Computed values

formula	case	theory	remark	s-like net spin within the atom's PAW radius [electrons]	p-orbital spin population in the atom's PAW sphere [electrons]	d spin density integrated over the atom's PAW sphere [electrons]
underdense amorphous InGaZnO4 of density 4.75 g/cm³	In atom (neighbours O at 2.08, 2.12, 2.25 and 2.32 Å; nearest metal Ga at 2.95 Å; 1.89 Å from the defect) with the most spin in its sphere at an O vacancy (charge +1; the missing O was bonded to 1 In and 2 Zn; nearest metals In at 1.9 Å, Zn at 2.4 Å, Zn at 2.7 Å, Ga at 3.2 Å and Ga at 3.4 Å)	r2SCAN	a learned potential made the glass; this form is never the stable one in HSE06	0.146	0.082	0.004